DFT results

Task: estimate the r2SCAN result for kyawthuite (bismuth antimonate) (space group C2/c).
Answer: shear modulus G 64.2 GPa, elastic modulus (E) 164 GPa, Poisson ratio (ν) 0.28, theoretical density 8.11 g/cm^3, inverse volume compressibility 120 GPa and universal elastic anisotropy (AU) 0.52

Q: What does r2SCAN give for Ta2NbAl (space group P4/mmm)?
A: The shear modulus G is 75.9 GPa, the elastic modulus (E) is 200 GPa, the Poisson ratio (ν) is 0.32, the theoretical density is 11.5 g/cm^3, the inverse volume compressibility is 181 GPa and the universal elastic anisotropy (AU) is 1.2.

Task: estimate the r2SCAN result for Hf3C2S (space group P63/mmc).
Answer: shear modulus G 145 GPa, elastic modulus (E) 349 GPa, Poisson ratio (ν) 0.21, theoretical density 11.6 g/cm^3, inverse volume compressibility 199 GPa and universal elastic anisotropy (AU) 0.02

Task: estimate the r²SCAN+rVV10 result for LaY4As5 (space group C2/m).
Answer: shear modulus G 54.3 GPa, elastic modulus (E) 133 GPa, Poisson ratio (ν) 0.22, theoretical density 5.67 g/cm^3, inverse volume compressibility 80.5 GPa and universal elastic anisotropy (AU) 0.58

Q: What does r2SCAN give for Ba2CuZnSn2 (space group P-6m2)?
A: The shear modulus G is 24.3 GPa, the elastic modulus (E) is 60.9 GPa, the Poisson ratio (ν) is 0.25, the theoretical density is 5.71 g/cm^3, the inverse volume compressibility is 40.7 GPa and the universal elastic anisotropy (AU) is 0.10.

Task: estimate the r2SCAN result for Co5Al3 (space group Cmmm).
Answer: shear modulus G 115 GPa, elastic modulus (E) 286 GPa, Poisson ratio (ν) 0.25, theoretical density 6.83 g/cm^3, inverse volume compressibility 190 GPa and universal elastic anisotropy (AU) 0.71

Q: What does r2SCAN give for Ni2CrS4 (space group Imma)?
A: The shear modulus G is 41.5 GPa, the elastic modulus (E) is 107 GPa, the Poisson ratio (ν) is 0.29, the theoretical density is 4.43 g/cm^3, the inverse volume compressibility is 86.0 GPa and the universal elastic anisotropy (AU) is 0.14.

Task: estimate the r²SCAN+rVV10 result for BaZnSe2 (space group Pnma).
Answer: shear modulus G 18.3 GPa, elastic modulus (E) 47.9 GPa, Poisson ratio (ν) 0.31, theoretical density 5.17 g/cm^3, inverse volume compressibility 41.2 GPa and universal elastic anisotropy (AU) 0.68

Task: estimate the r2SCAN result for SrLaPd2P2 (space group P63/mmc).
Answer: shear modulus G 42.1 GPa, elastic modulus (E) 109 GPa, Poisson ratio (ν) 0.30, theoretical density 6.42 g/cm^3, inverse volume compressibility 88.9 GPa and universal elastic anisotropy (AU) 0.27

Q: What does r²SCAN+rVV10 give for Bi2AsSe (space group R-3m)?
A: The shear modulus G is 13.6 GPa, the elastic modulus (E) is 38.2 GPa, the Poisson ratio (ν) is 0.41, the theoretical density is 8.75 g/cm^3, the inverse volume compressibility is 66.1 GPa and the universal elastic anisotropy (AU) is 92.

Task: estimate the r2SCAN result for L12 LuGa3.
Answer: shear modulus G 40.4 GPa, elastic modulus (E) 103 GPa, Poisson ratio (ν) 0.28, theoretical density 8.84 g/cm^3, inverse volume compressibility 77.3 GPa and universal elastic anisotropy (AU) 0.01

Task: estimate the r2SCAN result for LiSrB9O15 (space group R3c).
Answer: shear modulus G 21.3 GPa, elastic modulus (E) 54.7 GPa, Poisson ratio (ν) 0.29, theoretical density 2.50 g/cm^3, inverse volume compressibility 41.4 GPa and universal elastic anisotropy (AU) 2.1

Q: What does r2SCAN give for V2CuZn (space group Pmma)?
A: The shear modulus G is 60.5 GPa, the elastic modulus (E) is 161 GPa, the Poisson ratio (ν) is 0.33, the theoretical density is 7.45 g/cm^3, the inverse volume compressibility is 161 GPa and the universal elastic anisotropy (AU) is 1.5.

Task: estimate the r2SCAN result for TaCo6Al5 (space group Cmmm).
Answer: shear modulus G 118 GPa, elastic modulus (E) 292 GPa, Poisson ratio (ν) 0.24, theoretical density 7.72 g/cm^3, inverse volume compressibility 183 GPa and universal elastic anisotropy (AU) 0.26

Task: estimate the r2SCAN result for potassium hexafluororhenate(IV) (space group P-3m1).
Answer: shear modulus G 16.5 GPa, elastic modulus (E) 42.6 GPa, Poisson ratio (ν) 0.29, theoretical density 4.69 g/cm^3, inverse volume compressibility 33.4 GPa and universal elastic anisotropy (AU) 0.14

Task: estimate the r2SCAN result for AgZn2GaSe4 (space group Pm).
Answer: shear modulus G 20.5 GPa, elastic modulus (E) 55.0 GPa, Poisson ratio (ν) 0.34, theoretical density 5.40 g/cm^3, inverse volume compressibility 57.0 GPa and universal elastic anisotropy (AU) 0.31